DFT results

compound; symmetry; system; method; remark; defect formation enthalpy ΔHf [eV]
Ga₂In₂P₃As; Amm2, orthorhombic; neutral O in an interstitial position (Oᵢ), 32-site supercell, all Δμ = 0 relative to the elemental phases; MACE-MPA-0 (machine-learned potential); -; -1.5
MoAg₂Br₆; -; neutral Ag vacancy (VAg) in a sheet, 36-site supercell, all Δμ = 0 relative to the elemental phases; r²SCAN; -; 0.8
Ti5C3P2; R-3m; neutral Ti vacancy (site 2 of 3), 40-atom cell, from the pure elements; PET-OMat-S (machine-learned potential); -; 5.3
elpasolite-type K2LiFeF6; Fm-3m; neutral Li interstitial, 30-atom cell, from the pure elements; PBEsol; -; -1.3
PdV₂; Fd3̄m, cubic; neutral N in an interstitial position (Nᵢ), 24-atom cell, Pd-rich growth conditions; HSE06; doubtful: it includes the strain energy of another functional's geometry; 0.3
PdRh₂Y₅; Fmmm, orthorhombic; neutral Rh self-interstitial (Rhᵢ), 32-site supercell, all Δμ = 0 relative to the elemental phases; r²SCAN; -; -0.5
Ge₁₁C; C2, monoclinic; neutral Ge vacancy (VGe) (site 4 of 6), 24-atom cell, Ge-rich growth conditions; mBEEF; doubtful: it includes the strain energy of another functional's geometry; 1.4
AlIr₂TiY; I4̄m2, tetragonal; neutral Ir vacancy (VIr), 25-site supercell, all Δμ = 0 relative to the elemental phases; rSCAN; doubtful: it includes the strain energy of another functional's geometry; 3.2